Computed values

| formula | system | method | remark | apparent barrier along the proposed path, referenced to the gas-phase reactant [eV] |
|---|---|---|---|---|
| adsorbed Si2H6 → adsorbed SiH3SiH2 + adsorbed H on Ni/Si-terminated NiSi(111) bearing 1.3 iPr-amd ligands per nm² | 1.54 nm² cell, iPr-amd: N,N'-diisopropylacetamidinate | rev-vdW-DF2 | this method missed its lab check on clean surfaces' barriers; the layer rearranges into a higher form than its reference, and a lower one may exist; the barrier may be far too high, as the top wasn't joined to the reactant; any barrier to entering the layer is left out; no saddle, as the path falls straight to the products | -0.17 |